DFT results

With DFT-PBEsol, we obtain for Pb replacing Zr in ZrS (space group No. 129) (1 in every 16 substituted) a ΔE_sub of 3.48 eV.